Calculated properties

* tetragonal TiV2Ga4 (space group I4/mmm): HSE06 (remark: without LO-TO splitting) highest-frequency Γ mode without LO–TO splitting 330 cm-1
* trigonal germanium monosulfide (space group P3m1), +1% biaxial strain in the (0001) plane: rev-vdW-DF2 (remark: without LO-TO splitting) highest-frequency Γ mode without LO–TO splitting 334 cm-1
* Rb4SeTe (space group P4/mmm): PBEsol Voigt–Reuss–Hill shear modulus 6.29 GPa, VRH-averaged elastic modulus E 16.40 GPa, elastic modulus C11 21.92 GPa, elastic modulus C12 10.47 GPa, elastic modulus C13 9.16 GPa
* tetragonal KGaTe2 (space group I4/mcm): PBEsol compression modulus 21 GPa